Calculated properties

Formula & System & Functional & Remark & Result \\
\hline
normal near-interface Si-Si bond with H introduced at the site in model 2 of the SiO2/Si(001) stack & 1.9 Å from interface 1 on the Si side & HSE06 & one site in one model; the passivant doesn't stay bonded at the defect; the defect moves or rebonds away from this site; this method missed its lab check & Fermi contact coupling of 29Si at the atom carrying the most spin, charge state 0 -252.8 MHz \\
C interstitial near the SiO2/4H-SiC(1-100) interface & 0.9 Å into the 4H-SiC from interface 1, bonded to 3 C at charge +2, bonded to 3 C + 1 Si at charge -4 & HSE06 & one site in one model; the defect moves or rebonds away from this site; this method missed its lab check & Fermi contact coupling of 29Si at the atom carrying the most spin, charge state +1 -995.3 MHz \\